{"formula": "Sn3SeTe2", "sg": "P-3m1, no. 164", "case": "-1.2% (0001) biaxial strain", "xc": "DFT-PBEsol", "E(ε) − E(0) [meV atom⁻¹]": 1.884, "half-trace of the in-plane stress tensor (compression negative) [GPa]": -0.860}
{"formula": "CdZnGa4O8", "sg": "C2/m", "case": "-1% biaxial strain in the (001) plane", "xc": "DFT-PBE", "E(ε) − E(0) [meV atom⁻¹]": 2.310, "half-trace of the in-plane stress tensor (compression negative) [GPa]": -3.057}
{"formula": "wurtzite GaN", "sg": "P63mc", "case": "-0.75% biaxial strain in the (0001) plane", "xc": "DFT (r2SCAN)", "E(ε) − E(0) [meV atom⁻¹]": 1.996, "half-trace of the in-plane stress tensor (compression negative) [GPa]": -3.523}
{"formula": "La2YLuO6", "sg": "Pm, no. 6", "case": "-1% uniaxial deformation along [001]", "xc": "DFT-PBE", "E(ε) − E(0) [meV atom⁻¹]": 0.178, "uniaxial stress (+ tensile, − compressive) [GPa]": -0.561}
{"formula": "Hg6ZnSeTe6", "sg": "R3m, no. 160", "case": "ε_biax = +2% in the (0001) plane, all other strains zero", "xc": "PET-OMAD-S (machine-learned potential)", "E(ε) − E(0) [meV atom⁻¹]": 7.603, "half-trace of the in-plane stress tensor (compression negative) [GPa]": 1.758}
{"formula": "Cd2HgSTe2", "sg": "Imm2, no. 44", "case": "-1.6% uniaxial deformation along [001]", "xc": "Stillinger-Weber (force field)", "E(ε) − E(0) [meV atom⁻¹]": 1.086, "uniaxial stress (+ tensile, − compressive) [GPa]": -0.698}
{"formula": "ordered Ge0.5Si0.5O2", "sg": "C2, no. 5", "case": "-4.5% [001] uniaxial strain, lateral dimensions fixed", "xc": "MACE-MPA-0 (machine-learned potential)", "E(ε) − E(0) [meV atom⁻¹]": 5.698, "uniaxial stress (+ tensile, − compressive) [GPa]": -2.525}
{"formula": "ordered Si0.5Ge0.5", "sg": "Pmma, no. 51", "case": "-2.4% uniaxial deformation along [001]", "xc": "DFT-PBEsol", "E(ε) − E(0) [meV atom⁻¹]": 4.036, "uniaxial stress (+ tensile, − compressive) [GPa]": -2.427}
{"formula": "LaBiFe2O6", "sg": "R3, no. 146", "case": "ε_biax = +2% in the (0001) plane, all other strains zero", "xc": "DFT-PBE", "remark": "doubtful", "E(ε) − E(0) [meV atom⁻¹]": 9.658}
{"formula": "argutite (GeO2)", "case": "ε_biax = +2% in the (001) plane, all other strains zero", "xc": "DFT-PBE", "E(ε) − E(0) [meV atom⁻¹]": 8.120, "half-trace of the in-plane stress tensor (compression negative) [GPa]": 6.768}
{"formula": "ordered Mg0.5Hg0.5S", "sg": "P-4m2, no. 115", "case": "-3.6% (001) biaxial strain", "xc": "DFT-PBEsol", "E(ε) − E(0) [meV atom⁻¹]": 9.759, "half-trace of the in-plane stress tensor (compression negative) [GPa]": -1.840}
{"formula": "Ba2HgZnO4", "sg": "P4/mmm, no. 123", "case": "+2% (001) biaxial strain", "xc": "PBE+D3", "E(ε) − E(0) [meV atom⁻¹]": 7.383, "half-trace of the in-plane stress tensor (compression negative) [GPa]": 3.001}